First-principles data

bismuth tellurochloride (10-13) [P63mc]
functional: r²SCAN+rVV10
γ_surf: 0.43 J/m^2

Hg2SnSiAs4 [I-4], (211) surface
functional: r²SCAN+rVV10
γ_surf: 0.63 J/m^2

Gd11BiAl20O48 (011) [F222]
functional: DFT-r2SCAN
γ_surf: 1.63 J/m^2

Y8C3O2 [C2/m], (310) surface
functional: DFT (LDA)
γ_surf: 1.26 J/m^2

Tl2PbBi (001) [P4/mmm], alternate slab termination
functional: DFT-r2SCAN
γ_surf: 0.29 J/m^2

CaRh2Si (10-12) [P63/mmc]
functional: DFT-r2SCAN
γ_surf: 1.57 J/m^2

Hf2CAs [P63/mmc], (20-21) surface
functional: DFT-r2SCAN
γ_surf: 1.81 J/m^2

GdV2O4 [Fddd], (22-1) surface
functional: r²SCAN+U+rVV10
remark: may be polar
γ_surf: 1.89 J/m^2

Ti16C5N3 (20-1) [Cm]
functional: DFT-r2SCAN
γ_surf: 2.35 J/m^2

sulfur trioxide (10-2) [P21/c]
functional: r²SCAN+rVV10
γ_surf: 0.12 J/m^2

double perovskite Ca2MgTeO6 (101)
functional: r²SCAN+rVV10
γ_surf: 1.70 J/m^2

Pb16FeZr15O48 (010) [P1]
functional: DFT-r2SCAN
remark: perhaps lowered by a distortion
γ_surf: 0.86 J/m^2

CoNi7Si8 (001) [P-1], spin-paired calculation
functional: DFT-PBEsol
γ_surf: 2.17 J/m^2

TaV2C (0001) [P63/mmc]
functional: DFT-r2SCAN
γ_surf: 2.61 J/m^2

Zr2N (01-13) [P-3m1]
functional: DFT-r2SCAN
γ_surf: 1.98 J/m^2

Re3Pd [P63/mmc], (21-30) surface
functional: DFT-r2SCAN
γ_surf: 2.97 J/m^2

LaIrO4 (10-2) [P21/c]
functional: DFT-r2SCAN
γ_surf: 1.03 J/m^2

BaScCl5 (111) [C2/c]
functional: DFT-r2SCAN
remark: perhaps lowered by a distortion
γ_surf: 0.10 J/m^2

Li5ReN4 (011) [Pmmn]
functional: DFT-r2SCAN
γ_surf: 0.76 J/m^2

Hf2NbAl (041) [Cmcm]
functional: DFT-r2SCAN
γ_surf: 2.13 J/m^2

Ce2NiRh3 (0001) [R-3m]
functional: DFT-r2SCAN
γ_surf: 1.58 J/m^2

BeSiP2 (211) [I-42d]
functional: DFT-r2SCAN
γ_surf: 1.28 J/m^2

CuGeAsS (11-1) [Cc]
functional: DFT-r2SCAN
γ_surf: 0.46 J/m^2

Ni5Sb (001) [I4/mmm], spin-paired calculation
functional: r²SCAN+rVV10
remark: perhaps lowered by a distortion
γ_surf: 1.87 J/m^2